Simulation summary

Crystal, Space group, System, Method, Remark, Result
Sc2(SeO3)3, P6_3/m, free holes, r2SCAN+SOC, "The holes are so heavy that they may hop rather than move in bands, which the calculation assumes", Seebeck coefficient at 600 K (doping 1e+18 per cm³) 803 μV/K; Seebeck coefficient at 600 K (doping 1e+19 per cm³) 605 μV/K; Seebeck coefficient at 600 K (doping 1e+20 per cm³) 406 μV/K; Seebeck coefficient at 600 K (doping 1e+21 per cm³) 204 μV/K
half-Heusler ThNiSn, -, -, r2SCAN, -, strongest infrared line 142 cm-1; strongest infrared line's intensity 309 km/mol; total infrared intensity 435 km/mol; highest polar longitudinal frequency 160 cm-1